First-principles data

With RPBE on rescaled rev-vdW-DF2 geometries, we obtain for germanium incorporated at one lattice site of the silicon plane that terminates the (112) surface of tetragonal MoSi2 (remark: the same calculation in rev-vdW-DF2 missed its lab check on pure metals) a substitution energy (Ge taken from solid Ge, Si returned to solid Si) of -0.16 eV and a segregation energy (from the like site 4.4 Å deep, negative if this site is favored) of -0.82 eV.
Calculations on Si-terminated C54-TiSi2(111) with one Ti atom 1.0 Å below the surface replaced by In (lattice constants ordered a < b < c, indium displaced from the site upon relaxation) with r²SCAN+rVV10 on rescaled rev-vdW-DF2 geometries (remark: the same calculation in rev-vdW-DF2 missed its lab check on pure metals; the clean surface is partly reconstructed) yield a substitution energy (In taken from gaseous InH3 minus 3/2 H2, Ti returned to solid Ti) of 0.26 eV and a segregation energy (from the like site 4.7 Å deep, negative if this site is favored) of -2.09 eV.
With r²SCAN+rVV10 on rescaled rev-vdW-DF2 geometries, we obtain for indium incorporated substitutionally at one site in the highest atomic plane of the stepped rhodium (211) surface (remark: the same calculation in rev-vdW-DF2 missed its lab check on pure metals; the slab may have a lower magnetic state) a substitution energy (In taken from gaseous InH3 minus 3/2 H2, Rh returned to solid Rh) of -4.25 eV and a segregation energy (from the like site 4.5 Å deep, negative if this site is favored) of -1.97 eV.
With rev-vdW-DF2, we obtain for Si substituting for one Ni atom at a depth of 4.0 Å in Ni/Si-terminated NiSi(111) (shortest axis b, longest axis c) (remark: this method missed its lab check on pure metals) a substitution energy (Si taken from solid Si, Ni returned to ferromagnetic solid Ni) of 2.39 eV.
With BEEF-vdW on rescaled rev-vdW-DF2 geometries, we obtain for a single Ni-for-Ru substitution in the uppermost atomic plane of Ru(0001) (remark: the same calculation in rev-vdW-DF2 missed its lab check on pure metals) a substitution energy (Ni taken from ferromagnetic solid Ni, Ru returned to solid Ru) of -0.05 eV and a segregation energy (from the like site 4.2 Å deep, negative if this site is favored) of -0.37 eV.